First-principles data

Al₄CON₂ (#121) | r2SCAN, without spin-orbit coupling, over all directions | effective mass of electrons: 0.41 m_0
AgCd₂GaTe₄ (#121) | HSE06 with spin-orbit coupling where it matters, over all directions | effective mass of electrons: 0.10 m_0